Simulation summary

[MACE-MPA-0 (machine-learned potential)] Sn5S6 (C2/m), (010) surface plane, 5.6 Å film: specific surface energy = 0.53 J/m2
[DFT (r2SCAN)] Nb2RuIr9 (P4/mmm), V_Nb^0, 48-atom cell: density of states within about 0.4 eV of the Fermi energy = 0.684 states/eV per atom
[DFT (LDA)] ordered In0.625Ga0.375As (P3m1), As_Ga^0, 32-atom cell, from the pure elements (remark: doubtful: it includes the strain energy of another functional's geometry): defect formation enthalpy ΔHf = 1.53 eV
[r²SCAN+rVV10] Cr8N (P42/mnm), V_Cr^0 (14-fold site), 36-atom cell (remark: doubtful: the cells may be in different spin or electronic states, so their differences needn't come from the stated change): density of states within about 0.4 eV of the Fermi energy = 0.238 states/eV per atom
[rMS-RPBEl] ZrPt4S5Se5 (Cm) (remark: doubtful: it includes the strain energy of another functional's geometry): ΔHf = -0.49 eV/atom
[DFT (LDA)] Tl2Cu2ZrS4 (C2/m), S_Cu^0, 27-atom cell (remark: doubtful): cell spin magnetic moment = 0.000 μ_B, maximum local spin moment = 0.000 μ_B
[DFT (r2SCAN)] WReSe2S2, 2D sheet (remark: doubtful): vacuum work function = 4.27 eV
[TM] ordered GaAl0.5In0.5Se3 (Cm): me* = 0.17 m_e